Calculations on the reaction Zr(HCOO)3* + F* + HCOOH(g) → Zr(HCOO)4* + HF(g) at a top Zr atom (originally bonded to 6 F; already out on the surface, 6.4 Å from its lattice site) on fluorinated m-ZrO₂(1̄11), F areal density 18.0 × 10¹⁴ cm⁻² (with surface reconstruction, 1.33 nm² surface cell) with RPBE//r2SCAN+rVV10 (remark: not checked against measurements; includes a rearrangement of the surface; the last uptake includes an O atom's return to its site; the surface has many rebuilt forms, and lower ones may exist; the surface is metastable, as it has a lower form) yield an energy change on ligand uptake of -0.26 eV.